amorphous SiO<sub>2</sub> with a surface F coverage of 4.1 nm⁻², etch step (*O)2SiF2 + ClF3(g) → (*O)SiF3 + *OClF2 (ClF3 breaking the Si-O back bond; once the site has reacted with 1 HF), fourfold-coordinated Si, initially 1.56/1.57 Å from its F neighbors and 1.60/1.60 Å from its O neighbors, 1.60 Å bond dissociates, 1.45 nm² simulation cell | transition-state theory on HSE06-D3(BJ)//r2SCAN+rVV10 (remark: r2SCAN+rVV10 missed its lab check on barriers; a lower path may exist; one patch of a glass that a learned potential made; one site of one small amorphous model; the surface is metastable, as it has a lower form) | log base 10 of the number of barrier crossings per second per open site from the gas at 25 °C and 1 Torr -9.3 | log base 10 of the number of barrier crossings per second per open site from the gas at 250 °C and 1 Torr -5.2 | log base 10 of the number of barrier crossings per second per open site from the gas at 600 °C and 1 Torr -2.8 | log10 of the elementary-step rate constant in s⁻¹ from the adsorbed state at T = 25 °C -1.7 | log10 of the elementary-step rate constant in s⁻¹ from the adsorbed state at T = 250 °C 3.9 | log10 of the elementary-step rate constant in s⁻¹ from the adsorbed state at T = 600 °C 6.8
fluorinated α-Al<sub>2</sub>O<sub>3</sub>(0001) with 10.2 F/nm², ligand transfer F* + HI → I* + HF, which hands I to a top Al atom (originally bonded to 2 O and 2 F), surface area of 1.37 nm² per cell | RPBE//r2SCAN+rVV10 (remark: r2SCAN+rVV10 missed its lab check on barriers; a lower path may exist; a more strongly bound state lies off this path; the starting site has a lower form) | maximum energy climb along the path through desorption, from any state to a later one 0.71 eV
bare monoclinic-phase HfO<sub>2</sub> (-111) substrate, surface Hf atom (bonded to 6 O, and to O of the adsorbate; 0.9 Å below the adsorbate-free surface's top heavy atom; one of 2 alike) beside intact adsorbed CoCp(CO)2, coverage 0.76 × 10¹⁴ cm⁻² | r2SCAN+rVV10 | shortest Hf–O bond length 2.06 Å | Hf-O bond length (max) 2.34 Å | interatomic distance of the Hf-O bond (substrate to adsorbate) 2.13 Å
acetic acid adsorbed on bare 4H-SiC(11-20), undissociated, 0.93 molecules/nm² | r2SCAN+rVV10 (remark: this method missed its lab check; at best metastable, as a reacted form is lower in r2SCAN+rVV10) | E<sub>ad</sub> (negative values indicate attraction to the surface) -2.35 eV
monoclinic zirconium oxide (space group P2<sub>1</sub>/c), Li on the Zr site, charge -2, spin 1/2, about C1 symmetry, nucleus: Zr with 7 O at 2.03 to 2.25 Å, 2.17 Å from the atom with the most spin | DD-PBE0 on HSE06 geometries (remark: this charge is never the stable one; the isotropic part lacks core polarization) | axial hyperfine parameter b of ⁹¹Zr (defined by A∥ = a + 2b) 0.69 MHz
Be-substituted GaAlAs<sub>2</sub> (P-4m2, 3.12% of Ga atoms replaced, dopant density 3.4×10²⁰ cm⁻³), ordered alloy, neutral dopants in a periodic supercell, undoped r2SCAN lattice parameters, without SOC | LAK on r2SCAN geometries (remark: not checked against measurements) | Γ-valley energy relative to the conduction band minimum in the undoped host 0.144 eV | conduction valley shift (E<sub>Γ</sub> − E<sub>c</sub>)_doped − (E<sub>Γ</sub> − E<sub>c</sub>)_undoped -0.005 eV | conduction valley energy at k = 0.94·M (from Γ) relative to the CBM in the undoped host 0.248 eV | doped-minus-undoped energy of the conduction valley at 0.94 of the way from Γ to M relative to the conduction band edge -0.005 eV
bare θ-TaN(0001), ending in Ta, surface Ta atom (bonded to H and 3 N, and to C of the adsorbate; level with the adsorbate-free surface's top heavy atom) beside reacted SiMe3(NMe2) (split into C4H12NSi (on Ta), CH2 (on Ta) and H (on Ta)), coverage 1.12 × 10¹⁴ cm⁻² | r2SCAN ΔSCF on r2SCAN+rVV10 geometries (remark: its lab check passed, but had no case like this; the surface is metastable, as it has a lower form; other products may be lower) | XPS chemical shift of Ta 4f7/2 from the substrate component -0.70 eV | Ta 4f7/2 CLS in the initial-state approximation, relative to the substrate peak -0.31 eV | Ta 4f7/2 core-level shift from the substrate line (final-state part only) -0.39 eV
single Sn atom adsorbed at a close-packed step of Pt(100) | transition-state theory on r2SCAN+rVV10 (remark: this method missed its lab check on barriers; the program warned about an electronic state) | hop-over (roll-over) step-descent rate per path at 25 °C 0.00015 s⁻¹ | hop-over (roll-over) step-descent rate per path at 100 °C 0.27 s⁻¹ | hop-over (roll-over) step-descent rate per path at 250 °C 1400 s⁻¹ | hop-over (roll-over) step-descent rate per path at 400 °C 160000 s⁻¹